{"compound": "gaseous NbF5(thf)⁺", "system": "doublet, in loosely held pieces, cation of: pentafluoro(tetrahydrofuran)niobium", "method": "ωB97X-D3(BJ)", "Nb-F distance (min.) [angstrom]": 1.820, "d(Nb–O) [angstrom]": 4.418}